| formula | system | functional | remark | result |
|---|---|---|---|---|
| Nb on Ta's site in amorphous Ta50Si20N30 | mean over sites | PBEsol on r²SCAN geometries | not checked against measurements; a learned potential made the glass | substitution energy (against bulk Nb and bulk Ta) -0.15 eV |
| substitutional Sc at a site 3.8 Å below the Ir(100) surface | - | BEEF-vdW on rescaled rev-vdW-DF2 geometries | the same calculation in rev-vdW-DF2 missed its lab check on pure metals; the real surface reconstructs, unlike this one | substitution energy (Sc taken from solid Sc, Ir returned to solid Ir) -1.92 eV |